Computed values

We ran r²SCAN-L on a neutral Fe monovacancy in cubic K2FeO6I (space group Fm-3m, No. 225) (40-atom host supercell) (remark: not the ground state) and found that its net μ_spin per cell is 17.97 μB and its highest spin magnetic moment among all atomic sites is 3.913 μB.
We ran vdW-DF-cx on a sheet of rhombohedral copper tin chloride Cu2SnCl6 (space group R-3, No. 148) (2 layers thick) and found that its effective mass of electrons is 0.44 m_0.